Computed values

We ran r2SCAN on an O atom (bonded to 1 In, 1 Ga and 1 Zn; to 1 In, 2 Ga and 1 Zn without the defect; 2.59 Å from the defect) at interstitial H (charge -1; as a hydroxyl; nearest metals Ga at 2.4 Å, Ga at 2.4 Å, Zn at 2.5 Å, In at 3.1 Å and In at 3.2 Å) in amorphous InGaZnO4 quenched at 3 K/ps (remark: such values missed their lab check; a learned potential made the glass; metals trap two of the electrons, and in HSE06 such forms are almost never as stable as charge +1; includes a lasting rearrangement of the glass) and found that its ¹⁷O quadrupole coupling C_Q (eQV_zz/h) is 4.81 MHz and its electric field gradient asymmetry parameter is 0.61.